Calculated properties

We ran DD-RSH-CAM on a Cl<sub>i</sub> center in ferroelectric orthorhombic ZrO<sub>2</sub> (remark: a lower state may be missing; the guest may have taken a host atom's site; a further charge may be stable; this method missed its lab check) and found that its most positive stable charge state is 1 e and its minimum stable charge state is -2 e.